Relaxed structures from a DFT study of interstitial Li at the 90° Shockley partial in C (Fd-3m)

They can include metastable forms and reference structures, such as a clean host or a free molecule. Learned potentials proposed many of the starting structures, and made any amorphous part.

The defect in the dipole's cell (C576Li, net moment 1 μB), relaxed in r2SCAN:
577
Lattice="12.3639 -12.4029 0.0097 13.8274 12.4029 -0.0127 0 0 10.0687" pbc="T T T"
C 12.93 -10.569 0.019
C 14.34 -10.037 0.019
C 9.916 -8.524 0.013
C 14.279 -8.493 0.013
C 11.365 -7.992 0.013
C 15.701 -7.962 0.009
C 6.918 -6.467 0.011
C 11.339 -6.44 0.01
C 15.685 -6.438 0.006
C 12.797 -5.925 0.009
C 12.815 -4.38 0.007
C 17.136 -4.418 0.003
C 5.401 -3.851 0.004
C 14.28 -3.874 0.004
C 18.576 -3.936 0.013
C 9.894 -3.844 0.005
C 18.601 -2.424 0.014
C 22.819 -2.406 0.013
C 9.957 -2.289 0.007
C 14.346 -2.331 0
C 2.363 -1.815 0.018
C 11.473 -1.79 0.005
C 2.202 -0.247 0.035
C 11.624 -0.244 0.015
C 0.717 0.264 0.02
C 4.983 0.317 0.048
C 13.108 0.26 0
C 13.248 1.806 0.002
C 22.384 1.761 0.007
C 4.835 1.893 0.008
C 8.997 1.931 0.017
C 19.228 2.239 -0.002
C 14.736 2.313 -0.003
C 23.82 2.33 0.005
C 10.429 2.379 0.005
C 19.257 3.818 0.003
C 10.484 3.905 0.004
C 14.812 3.859 -0.001
C 20.755 4.346 0.002
C 11.931 4.398 0.002
C 16.297 4.364 -0.001
C 11.953 5.93 0.003
C 16.316 5.921 0
C 7.636 5.951 -0.003
C 9.076 6.445 0.011
C 13.399 6.442 0.001
C 17.787 6.441 0.001
C 9.07 7.958 0.024
C 13.382 7.984 0.002
C 17.767 8.007 -0.002
C 10.496 8.474 0.004
C 14.821 8.506 0.001
C 14.759 10.052 0.002
C 11.854 10.549 -0.003
C 20.025 -1.934 0.079
C 20.125 -0.468 0.208
C 8.774 0.448 0.173
C 7.273 0.459 0.842
C 6.947 1.946 1.139
C 7.661 -3.816 1.234
C 7.673 -2.234 1.203
C 9.261 -1.741 1.249
C 22.078 -0.422 1.23
C 18.028 -0.333 1.224
C 15.279 0.239 1.236
C 15.436 1.783 1.25
C 16.962 2.275 1.247
C 8.326 2.477 1.248
C 5.482 4.46 1.23
C 10.767 -10.586 1.273
C 12.186 -10.049 1.276
C 12.113 -8.503 1.272
C 16.426 -8.469 1.262
C 9.155 -8.025 1.271
C 13.547 -7.981 1.271
C 9.13 -6.451 1.266
C 13.524 -6.44 1.267
C 17.84 -6.438 1.253
C 19.283 -5.952 1.264
C 6.178 -5.943 1.269
C 10.603 -5.926 1.268
C 14.968 -5.926 1.265
C 19.286 -4.451 1.273
C 6.169 -4.351 1.259
C 10.616 -4.366 1.266
C 14.985 -4.393 1.263
C 12.099 -3.861 1.266
C 16.434 -3.898 1.261
C 20.714 -3.943 1.307
C 16.488 -2.364 1.257
C 20.705 -2.43 1.336
C 3.132 -2.322 1.277
C 12.166 -2.314 1.266
C 17.93 -1.893 1.259
C 22.119 -1.909 1.282
C 4.591 -1.763 1.284
C 13.654 -1.809 1.26
C 13.788 -0.264 1.253
C 4.44 -0.199 1.345
C 9.514 -0.19 1.311
C 19.445 0.142 1.32
C 24.767 0.247 1.259
C 2.897 0.292 1.307
C 10.97 0.283 1.281
C 19.81 1.701 1.275
C 11.099 1.833 1.267
C 2.717 1.855 1.271
C 21.585 2.235 1.253
C 12.562 2.33 1.263
C 4.103 2.404 1.26
C 17.024 3.834 1.255
C 21.5 3.817 1.261
C 12.633 3.873 1.261
C 8.346 3.963 1.257
C 18.522 4.337 1.266
C 9.783 4.43 1.261
C 14.099 4.38 1.259
C 9.797 5.942 1.266
C 14.123 5.925 1.259
C 18.53 5.921 1.261
C 11.235 6.445 1.262
C 15.584 6.441 1.259
C 11.223 7.971 1.264
C 15.566 7.994 1.259
C 12.649 8.495 1.26
C 17.021 8.526 1.259
C 12.594 10.036 1.258
C 14.008 10.567 1.259
C 13.869 12.139 1.259
Li 20.936 0.624 2.224
C 7.37 -0.158 2.316
C 6.207 2.471 2.435
C 12.935 -10.568 2.537
C 14.343 -10.034 2.537
C 9.919 -8.521 2.531
C 14.28 -8.493 2.53
C 11.368 -7.991 2.53
C 15.702 -7.968 2.525
C 6.917 -6.47 2.526
C 11.341 -6.44 2.527
C 15.685 -6.442 2.523
C 8.391 -5.928 2.521
C 12.798 -5.925 2.526
C 17.121 -5.938 2.516
C 12.816 -4.381 2.524
C 17.131 -4.429 2.52
C 8.394 -4.342 2.511
C 18.57 -3.962 2.523
C 14.279 -3.875 2.521
C 5.433 -3.821 2.523
C 9.889 -3.838 2.525
C 18.582 -2.48 2.531
C 22.831 -2.408 2.535
C 9.94 -2.278 2.53
C 14.344 -2.333 2.518
C 5.392 -2.222 2.516
C 2.356 -1.818 2.532
C 11.466 -1.786 2.53
C 15.805 -1.838 2.514
C 7.02 -1.699 2.451
C 15.925 -0.288 2.502
C 24.117 -0.289 2.53
C 2.197 -0.246 2.543
C 11.617 -0.243 2.544
C 17.375 0.18 2.473
C 22.664 0.177 2.501
C 0.725 0.264 2.53
C 13.111 0.261 2.528
C 17.635 1.732 2.53
C 13.251 1.806 2.521
C 22.406 1.779 2.52
C 4.81 1.942 2.527
C 8.965 1.88 2.516
C 14.74 2.312 2.514
C 23.833 2.333 2.519
C 10.414 2.356 2.523
C 19.257 3.807 2.542
C 10.476 3.894 2.52
C 14.814 3.859 2.516
C 6.202 3.968 2.472
C 20.756 4.338 2.523
C 11.927 4.391 2.519
C 16.3 4.364 2.515
C 7.632 4.458 2.508
C 11.951 5.926 2.52
C 16.319 5.924 2.516
C 7.637 5.958 2.518
C 9.079 6.445 2.527
C 13.398 6.439 2.518
C 17.795 6.447 2.518
C 9.075 7.954 2.54
C 13.382 7.981 2.518
C 17.778 8.024 2.515
C 10.502 8.471 2.528
C 14.82 8.503 2.518
C 14.757 10.05 2.518
C 11.866 10.544 2.522
C 19.963 -1.94 2.641
C 8.821 0.318 2.552
C 19.219 2.224 2.56
C 5.032 0.445 2.699
C 19.607 -0.486 2.979
C 6.522 0.454 3.376
C 18.129 -0.455 3.608
C 6.85 1.934 3.67
C 10.765 -10.589 3.797
C 12.185 -10.051 3.796
C 12.112 -8.505 3.791
C 16.424 -8.463 3.789
C 9.163 -8.01 3.789
C 13.546 -7.982 3.789
C 9.137 -6.445 3.782
C 13.524 -6.441 3.785
C 17.843 -6.437 3.773
C 6.177 -5.945 3.784
C 10.606 -5.923 3.784
C 14.967 -5.929 3.782
C 19.284 -5.947 3.785
C 6.169 -4.354 3.779
C 10.618 -4.366 3.782
C 14.984 -4.398 3.781
C 19.289 -4.444 3.793
C 20.725 -3.954 3.815
C 12.101 -3.861 3.782
C 16.43 -3.906 3.778
C 7.656 -3.818 3.769
C 20.716 -2.45 3.848
C 16.479 -2.382 3.776
C 3.123 -2.331 3.784
C 12.17 -2.315 3.783
C 7.665 -2.231 3.751
C 17.911 -1.938 3.764
C 22.101 -1.901 3.787
C 4.56 -1.764 3.78
C 13.657 -1.809 3.778
C 9.222 -1.741 3.808
C 13.792 -0.263 3.781
C 21.992 -0.334 3.766
C 4.291 -0.192 3.843
C 15.274 0.24 3.766
C 24.784 0.245 3.785
C 2.848 0.286 3.811
C 10.92 0.289 3.816
C 11.089 1.833 3.786
C 15.432 1.787 3.776
C 2.713 1.859 3.79
C 12.56 2.329 3.779
C 16.95 2.285 3.773
C 21.602 2.294 3.8
C 4.103 2.42 3.788
C 8.291 2.396 3.758
C 17.02 3.839 3.775
C 21.529 3.847 3.783
C 8.328 3.926 3.766
C 12.633 3.872 3.778
C 18.52 4.344 3.786
C 9.774 4.411 3.777
C 14.1 4.379 3.776
C 5.485 4.456 3.751
C 9.792 5.932 3.782
C 14.123 5.924 3.776
C 18.529 5.923 3.778
C 11.234 6.435 3.779
C 15.584 6.438 3.775
C 11.225 7.96 3.78
C 15.565 7.991 3.775
C 12.652 8.49 3.779
C 17.017 8.521 3.774
C 12.6 10.031 3.778
C 14.014 10.566 3.78
C 13.885 12.138 3.781
C 9.367 -0.194 3.857
C 20.129 1.722 3.857
C 20.491 0.159 4.011
C 6.43 -0.178 4.831
C 14.28 -8.492 5.049
C 11.365 -7.993 5.049
C 15.702 -7.96 5.044
C 6.919 -6.466 5.045
C 11.339 -6.441 5.045
C 15.688 -6.435 5.041
C 8.393 -5.93 5.038
C 12.797 -5.925 5.044
C 17.128 -5.928 5.034
C 8.399 -4.351 5.028
C 12.816 -4.38 5.042
C 17.143 -4.41 5.038
C 5.401 -3.851 5.038
C 14.281 -3.874 5.039
C 18.591 -3.926 5.049
C 9.894 -3.844 5.039
C 22.829 -2.423 5.043
C 5.344 -2.294 5.029
C 9.956 -2.289 5.041
C 14.348 -2.33 5.036
C 11.473 -1.79 5.04
C 15.818 -1.836 5.028
C 6.797 -1.725 4.963
C 15.983 -0.292 4.997
C 24.103 -0.29 5.032
C 11.624 -0.244 5.05
C 17.535 0.189 4.954
C 22.651 0.185 5.005
C 13.108 0.26 5.035
C 17.687 1.736 5.002
C 13.248 1.806 5.037
C 4.836 1.893 5.042
C 14.738 2.313 5.033
C 23.818 2.328 5.046
C 10.428 2.379 5.039
C 6.208 2.451 4.968
C 19.264 3.812 5.043
C 10.484 3.905 5.038
C 14.812 3.859 5.034
C 6.198 3.957 5
C 20.756 4.347 5.039
C 7.631 4.446 5.022
C 11.931 4.397 5.037
C 16.298 4.363 5.034
C 7.637 5.949 5.03
C 11.953 5.928 5.038
C 16.317 5.92 5.035
C 9.078 6.439 5.044
C 13.4 6.441 5.036
C 17.788 6.44 5.036
C 13.384 7.981 5.037
C 17.768 8.007 5.032
C 10.502 8.462 5.036
C 14.823 8.504 5.036
C 14.761 10.05 5.039
C 11.861 10.54 5.034
C 12.934 -10.568 5.058
C 14.342 -10.036 5.056
C 9.914 -8.525 5.05
C 18.626 -2.398 5.056
C 20.074 -1.938 5.145
C 2.365 -1.816 5.055
C 2.206 -0.247 5.076
C 0.725 0.263 5.064
C 4.984 0.317 5.082
C 22.378 1.758 5.051
C 8.996 1.931 5.051
C 19.253 2.229 5.06
C 9.074 7.948 5.057
C 8.774 0.448 5.207
C 20.407 -0.46 5.445
C 7.274 0.458 5.877
C 21.903 -0.449 6.145
C 7.673 -2.234 6.238
C 6.947 1.945 6.173
C 10.755 -10.589 6.312
C 12.18 -10.052 6.313
C 12.11 -8.506 6.308
C 16.426 -8.469 6.296
C 9.149 -8.029 6.306
C 13.545 -7.982 6.306
C 9.128 -6.452 6.3
C 13.524 -6.44 6.302
C 17.841 -6.439 6.287
C 19.283 -5.955 6.298
C 6.178 -5.942 6.303
C 10.601 -5.927 6.303
C 14.969 -5.925 6.299
C 19.288 -4.457 6.307
C 6.169 -4.35 6.294
C 10.615 -4.367 6.301
C 14.988 -4.391 6.297
C 20.719 -3.969 6.345
C 12.099 -3.861 6.3
C 16.439 -3.894 6.295
C 7.661 -3.816 6.268
C 16.497 -2.357 6.29
C 3.132 -2.323 6.312
C 12.166 -2.314 6.3
C 17.947 -1.882 6.295
C 22.117 -1.945 6.303
C 4.592 -1.763 6.319
C 13.655 -1.809 6.294
C 9.261 -1.741 6.283
C 13.79 -0.264 6.286
C 18.085 -0.322 6.252
C 9.513 -0.189 6.345
C 15.286 0.24 6.269
C 24.747 0.243 6.297
C 2.9 0.292 6.344
C 10.969 0.283 6.316
C 11.098 1.833 6.302
C 15.441 1.783 6.283
C 2.718 1.855 6.307
C 21.539 2.215 6.307
C 12.561 2.331 6.297
C 16.971 2.275 6.283
C 4.104 2.404 6.295
C 8.326 2.477 6.282
C 17.027 3.834 6.289
C 21.493 3.814 6.296
C 12.633 3.873 6.296
C 8.346 3.962 6.291
C 18.525 4.337 6.302
C 9.783 4.428 6.296
C 14.099 4.38 6.293
C 5.482 4.46 6.265
C 9.798 5.939 6.302
C 14.123 5.925 6.294
C 18.531 5.922 6.295
C 11.235 6.442 6.298
C 15.584 6.44 6.293
C 11.223 7.968 6.3
C 15.566 7.993 6.294
C 12.649 8.493 6.297
C 17.021 8.526 6.294
C 12.592 10.033 6.295
C 14.005 10.566 6.296
C 13.862 12.136 6.299
C 20.716 -2.475 6.381
C 4.441 -0.199 6.381
C 19.897 1.694 6.358
C 19.541 0.155 6.481
C 7.37 -0.158 7.351
C 8.394 -4.342 7.546
C 15.809 -1.836 7.545
C 7.02 -1.699 7.485
C 15.934 -0.286 7.529
C 24.042 -0.294 7.531
C 17.393 0.184 7.498
C 22.499 0.196 7.504
C 22.34 1.756 7.544
C 14.74 2.312 7.546
C 6.207 2.471 7.47
C 14.814 3.859 7.549
C 6.202 3.967 7.506
C 16.3 4.364 7.548
C 7.632 4.456 7.542
C 16.319 5.924 7.55
C 17.778 8.024 7.549
C 12.931 -10.569 7.57
C 14.341 -10.035 7.571
C 9.907 -8.53 7.564
C 14.279 -8.494 7.564
C 11.361 -7.996 7.563
C 15.701 -7.968 7.559
C 6.917 -6.468 7.561
C 11.338 -6.443 7.561
C 15.685 -6.442 7.557
C 8.39 -5.927 7.555
C 12.797 -5.927 7.56
C 17.121 -5.939 7.55
C 12.815 -4.382 7.557
C 17.132 -4.429 7.553
C 18.571 -3.963 7.557
C 14.28 -3.874 7.555
C 5.433 -3.821 7.558
C 9.889 -3.838 7.559
C 18.588 -2.478 7.562
C 22.821 -2.401 7.572
C 9.94 -2.278 7.564
C 14.346 -2.332 7.55
C 5.392 -2.222 7.55
C 2.354 -1.818 7.566
C 11.466 -1.786 7.564
C 2.195 -0.247 7.577
C 11.617 -0.243 7.578
C 0.719 0.263 7.563
C 8.821 0.318 7.587
C 13.111 0.261 7.56
C 17.648 1.735 7.562
C 13.251 1.807 7.553
C 4.811 1.942 7.561
C 8.965 1.88 7.55
C 19.245 2.232 7.604
C 23.802 2.319 7.55
C 10.414 2.356 7.557
C 19.258 3.812 7.578
C 10.475 3.894 7.555
C 20.754 4.344 7.558
C 11.927 4.391 7.555
C 11.95 5.926 7.555
C 7.637 5.955 7.553
C 9.08 6.44 7.565
C 13.397 6.44 7.554
C 17.794 6.448 7.551
C 9.075 7.944 7.579
C 13.381 7.981 7.554
C 10.497 8.472 7.564
C 14.819 8.503 7.552
C 14.755 10.049 7.552
C 11.849 10.547 7.552
C 19.971 -1.946 7.663
C 5.033 0.445 7.734
C 19.648 -0.455 7.919
C 6.522 0.454 8.411
C 18.127 -0.453 8.637
C 6.85 1.934 8.705
C 10.749 -10.59 8.821
C 12.177 -10.054 8.825
C 12.108 -8.507 8.823
C 16.424 -8.464 8.823
C 9.159 -8.012 8.822
C 13.544 -7.984 8.822
C 9.135 -6.446 8.816
C 13.522 -6.443 8.819
C 17.841 -6.439 8.807
C 6.177 -5.943 8.819
C 10.604 -5.924 8.818
C 14.965 -5.93 8.816
C 19.282 -5.948 8.819
C 6.169 -4.354 8.813
C 10.618 -4.367 8.816
C 14.983 -4.399 8.814
C 19.285 -4.447 8.827
C 20.719 -3.953 8.849
C 12.101 -3.861 8.816
C 16.428 -3.907 8.81
C 7.656 -3.817 8.804
C 16.479 -2.381 8.805
C 3.122 -2.332 8.818
C 12.17 -2.315 8.816
C 7.665 -2.231 8.786
C 17.912 -1.937 8.792
C 22.08 -1.885 8.829
C 4.559 -1.764 8.815
C 13.657 -1.809 8.81
C 9.222 -1.741 8.843
C 13.792 -0.262 8.811
C 21.935 -0.317 8.806
C 15.273 0.241 8.794
C 24.744 0.246 8.797
C 2.847 0.286 8.844
C 11.089 1.833 8.821
C 15.43 1.787 8.805
C 2.712 1.858 8.823
C 12.56 2.329 8.813
C 16.945 2.286 8.801
C 21.583 2.288 8.825
C 4.103 2.419 8.822
C 8.291 2.396 8.793
C 17.019 3.841 8.808
C 21.524 3.844 8.815
C 8.328 3.926 8.801
C 12.632 3.873 8.812
C 9.774 4.412 8.813
C 14.099 4.379 8.81
C 18.518 4.35 8.818
C 5.484 4.455 8.785
C 9.791 5.932 8.819
C 14.123 5.924 8.811
C 18.528 5.926 8.812
C 11.233 6.438 8.815
C 15.583 6.439 8.81
C 11.221 7.965 8.816
C 15.564 7.991 8.809
C 12.647 8.494 8.812
C 17.016 8.521 8.808
C 12.591 10.037 8.811
C 14.007 10.568 8.81
C 13.866 12.138 8.801
C 20.701 -2.449 8.877
C 4.291 -0.193 8.876
C 9.367 -0.194 8.891
C 10.92 0.289 8.85
C 20.118 1.723 8.871
C 20.468 0.176 8.98
C 6.429 -0.178 9.865
C 6.797 -1.725 9.997
C 15.969 -0.291 10.027
C 17.501 0.187 9.983
C 17.666 1.737 10.029
C 6.208 2.452 10.002
C 6.198 3.958 10.035
C 8.393 -5.93 10.072
C 17.123 -5.932 10.068
C 8.399 -4.351 10.062
C 5.343 -2.294 10.063
C 15.814 -1.837 10.06
C 24.098 -0.281 10.055
C 22.638 0.195 10.059
C 7.631 4.447 10.057
